Computed values

r2SCAN meta-GGA predicts that Ru at the fcc Rh Σ9 (114)[1-10] symmetric tilt GB (solute at the most compressed Rh site of the GB, 1 atom per 1.23 nm²) (remark: this method missed its lab check) has an E_seg relative to a substitutional site in bulk Rh (negative if bound) of 0.01 eV.